gaseous Hf(OMe)2, name: dimethoxohafnium | ωB97X-D3(BJ) | Hirshfeld charge on the Hf atom: 0.43 e | Hirshfeld charge on each methoxo ligand: -0.22 e
gaseous HfH(NMe2)2, name: bis(dimethylamido)hydridohafnium | ωB97X-D3(BJ) | Hirshfeld charge on the Hf atom: 0.49 e | Hirshfeld charge on the lone H on the central Hf: -0.22 e | Hirshfeld charge on each dimethylamido ligand: -0.14 e | Hirshfeld spin population on the Hf atom: 0.94 | Hirshfeld spin population on the lone H on the central Hf: 0.02 | Hirshfeld spin population on each dimethylamido ligand: 0.02
gaseous HfCp2⁺, doublet, cation of: bis(cyclopentadienyl)hafnium | ωB97X-D3(BJ) | Hirshfeld charge on the Hf atom: 0.69 e | least positive Hirshfeld charge on one cyclopentadienyl ligand: 0.15 e | most positive Hirshfeld charge on one cyclopentadienyl ligand: 0.16 e | Hirshfeld spin population on the Hf atom: 0.74 | Hirshfeld spin population on each cyclopentadienyl ligand: 0.13
gaseous Hf(MeCp)(NMe2)3, name: tris(dimethylamido)(methylcyclopentadienyl)hafnium | ωB97X-D3(BJ) | Hirshfeld charge on the Hf atom: 0.63 e | Hirshfeld charge on the methylcyclopentadienyl ligand: -0.05 e | least positive Hirshfeld charge on one dimethylamido ligand: -0.21 e | most positive Hirshfeld charge on one dimethylamido ligand: -0.19 e
gaseous Hf(OiPr)2⁻, doublet, anion of: diisopropoxohafnium | ωB97X-D3(BJ) | Hirshfeld charge on the Hf atom: -0.16 e | Hirshfeld charge on each isopropoxo ligand: -0.42 e | Hirshfeld spin population on the Hf atom: 0.99 | Hirshfeld spin population on each isopropoxo ligand: 0.01
gaseous HfCpCl3⁻, doublet, anion of: trichloro(cyclopentadienyl)hafnium | ωB97X-D3(BJ) | Hirshfeld charge on the Hf atom: 0.41 e | Hirshfeld charge on the cyclopentadienyl ligand: -0.35 e | least positive Hirshfeld charge on one Cl atom: -0.37 e | most positive Hirshfeld charge on one Cl atom: -0.33 e | Hirshfeld spin population on the Hf atom: 0.55 | Hirshfeld spin population on the cyclopentadienyl ligand: 0.31
gaseous HfCl2(OMe)⁺, singlet, cation of: dichloro(methoxo)hafnium | ωB97X-D3(BJ) | Hirshfeld charge on the Hf atom: 1.14 e | Hirshfeld charge on each Cl atom: -0.07 e | Hirshfeld charge on the methoxo ligand: 0.00 e
gaseous HfCl3(NiPr2), name: trichloro(diisopropylamido)hafnium | ωB97X-D3(BJ) | Hirshfeld charge on the Hf atom: 0.63 e | least positive Hirshfeld charge on one Cl atom: -0.22 e | most positive Hirshfeld charge on one Cl atom: -0.19 e | Hirshfeld charge on the diisopropylamido ligand: -0.01 e